monoclinic As2 Cu1 O6 (C2/m) was studied in DFT-r2SCAN, where its phonon free energy at 600 K equals -8 meV per atom.